DFT results

At the rev-vdW-DF2 level, CuSiS2Se in C2/m shows an average distance from the Cu site to its 4 nearest neighbors of 2.375 Å. According to r2SCAN, CuCdSn4O6 in Pm has an average distance from the Cu site to its 4 nearest neighbors of 1.974 Å. At the r2SCAN level, Cu3AsCl3 in Pm shows an average distance from the Cu site to its 4 nearest neighbors of 2.329 Å.